DFT results

polar o-HfO2 with 3.12% of the cations replaced by Be and 1.56% of the O sites left vacant as compensation, (111) layer under equibiaxial strain of +2%, one Hf31BeO63 special quasi-random cell, domain-wall-free switching with interchange of spacer and polar sublayers | DFT-PBEsol (remark: not checked against measurements; another path to the same state is lower) | switching barrier: 72.4 meV per formula unit
gas-phase dissociative ionization e⁻ + La(NH2)(OiPr)2 → La(NH2)(OiPr)⁺ + OiPr + 2 e⁻ | B2GP-PLYP-D3(BJ)//ωB97X-D3(BJ) (remark: not checked against measurements) | thermochemical threshold energy at 0 K: 9.55 eV
α-AlF3(01-12) with a single AlF3 ad-unit, reaction Al* + F* + NH3(g) → Al(NH2)* + HF(g) at the added Al atom (originally bonded to 5 F), cell area 1.92 nm² | ωB97M-V//r2SCAN+rVV10 (remark: not checked against measurements) | reaction energy of the ligand's uptake: 0.31 eV
CH3CH2I* → CH2CH2I* + H* on EtCp-precovered Rh(111) (1.9 EtCp/nm²), A = 1.57 nm² | harmonic transition-state theory on r2SCAN+rVV10//rev-vdW-DF2 (remark: the same calculation in rev-vdW-DF2 missed its lab check on clean surfaces' barriers; the barrier may be too high, as the path starts above the reactants' lowest state; any barrier to entering the layer is left out; only an estimate, as no saddle converged; the slab's lower magnetic state isn't used; may be too fast, as any rise to the separated fragments isn't counted; a reactant or product has no intact minimum; further bonds break past the saddle) | log10 of the reaction probability per collision from the gas (300 °C, if the layer doesn't block it): -0.2
VN (P-6m2), Be on N's site | optB86b-vdW on r2SCAN geometries (remark: not checked against measurements; a structure wasn't relaxed in its final electronic state) | solution energy (against bulk Be and N2): 6.56 eV
a-HfO2 with OH coverage of 6.7 nm⁻², surface O atom (bonded to Hf, and to W of the adsorbate; 0.1 Å above the adsorbate-free surface's top heavy atom) beside reacted WCl6 (split into Cl5W (on Hf and O) and Cl (on Hf)), areal coverage of 0.84 per square nanometer | r2SCAN ΔSCF on r2SCAN+rVV10 geometries (remark: its lab check passed, but had no case like this; one small patch, and a learned potential made the glass; other products may be lower; less sure, as electrons probably drifted into a level that the hole pulls down) | core-level O 1s binding energy (from the vacuum level of the adsorbate-free surface, calibrated to one measured line): 536.31 eV | core-level O 1s binding-energy shift (relative to the substrate's own line): 1.96 eV | final-state (screening) part of the O 1s shift (relative to the substrate's own line): -0.41 eV
solid Mn(C14H23)2 (C14H23 has SMILES CC(C)c1cc(C(C)C)c(C(C)C)[cH-]1), molecular crystal, space group P-1, 1 formula unit per primitive cell | rev-vdW-DF2 | lowest optical phonon wavenumber at Γ: 31 cm-1
amorphous In-Ga-Zn oxide (In:Ga:Zn = 2:3:1), In atom (bonded to 5 O; 2.53 Å from the defect) at an O vacancy (charge +2; the missing O was bonded to 2 Ga and 1 Zn; nearest metals Zn at 2.2 Å, In at 2.5 Å, Ga at 2.7 Å, Ga at 3.0 Å and Zn at 3.2 Å) | LAK on r2SCAN geometries (remark: such values missed their lab check, which had only other elements; a learned potential made the glass; the sign means little, as η is near 1) | quadrupole coupling C_Q of ¹¹⁵In: -256 MHz
hydroxylated rutile SnO2(110), with 4.7 terminal OH and 4.7 bridging OH per nm², ordered monolayer of the silanetriol C12H28O3Si (O-H* + R-Si(OH)3 → O-Si(OH)2R* + H2O, R = dodecyl), 4.66 molecules/nm², 2 per cell | rev-vdW-DF2 (remark: this kind of calculation missed its lab check; sensitive to the slab's thickness; such changes were mostly too negative; the silanes aren't cross-linked; includes a rearrangement of the surface) | change in work function on coating (the step in the vacuum level, with no band bending): 0.08 eV
NH3 adsorbates on η2-CuAl(001) with Al/Cu termination, b < c < a axis convention, A = 1.23 nm² | optB88-vdW//rev-vdW-DF2 (remark: not checked against measurements) | mean adsorption energy per adsorbate (negative if bound) (0.8 per nm²): -1.16 eV | mean adsorption energy per adsorbate (negative if bound) (4.1 per nm²): -0.95 eV | mean adsorption energy per adsorbate (negative if bound) (5.7 per nm²): -0.78 eV | mean adsorption energy per adsorbate (negative if bound) (6.5 per nm²): -0.69 eV
NH-precovered Ir(111) (3.7 NH per nm²) with adsorbed Ir(CH2CHCH2)3, A = 1.61 nm² | optB88-vdW//rev-vdW-DF2 (remark: the same calculation in rev-vdW-DF2 missed its lab check on clean surfaces; the layer rearranges into a lower form than its reference; the search may have missed a lower arrangement of the layer) | adsorption energy (negative if bound): -0.82 eV
InGaZnO4 (P2/m), vacancy–H complex (V_In–H_i), ordered cation arrangement, at the In site with 6 O nearest neighbours, mean distance 2.19 Å, net magnetization 1 μB in charge state +1 and 0 μB in charge state 0 | HISS (remark: one charge is never the lowest (negative U); this method missed its lab check) | transition level above valence band (+1/0): 1.99 eV | transition level below conduction band (+1/0): 2.05 eV
HfO2:(Al,Mo) in the polar Pca2₁ phase, on 12.5% and 6.25% of cation sites respectively, zero stress, single Hf26Al4Mo2O64 SQS, homogeneous polarization switching via Pbcm, O ions crossing the cation planes | DFT-PBEsol (remark: not checked against measurements) | switching barrier: 170.8 meV per formula unit | energy of the reversed state relative to the start, with the dopants left in place: 1.2 meV per formula unit | spontaneous polarization (half the charge switched along c): 80.9 μC/cm²
short-circuited Mo(110)/Hf0.5Zr0.5O2(001)/Mo(110) capacitor with a polar Pca2_1 film, 8 cation planes thick, ordered alloy, bcc Mo strained to fit the film, abrupt single-domain model, polarization counted from cubic fluorite, polarized from bottom to top, with one O vacancy between cation planes 7 and 8 from the bottom, on a site that is threefold in the bulk, one per 79 Å², neutral cell, planes counted from the interface that the polarization points away from | r2SCAN+rVV10 (remark: not checked against measurements) | density of states at the Fermi level in cation plane 7: 0.034 per eV per cation | density of states at the Fermi level in cation plane 8: 0.17 per eV per cation
bulk crystalline CuCl (F-43m), etch reaction CuCl(s) + 2 N2H4(g) → CuCl(N2H4)2(g) | rev-vdW-DF2//r2SCAN+rVV10 (remark: only r2SCAN+rVV10 has a lab check's verdict) | overall reaction energy per atom removed: -0.17 eV
O vacancy with added 2 H near the interface of Hf0.5Zr0.5O2/SiO2 on Si(001), 0.1 Å on the Hf0.5Zr0.5O2 side of interface 2, the first interface of SiO2 with Hf0.5Zr0.5O2 | DFT-HSE06 (remark: one site in one model; includes a wider rearrangement of the stack; this method missed its lab check) | transition level above valence band of Si (+2/0): 0.23 eV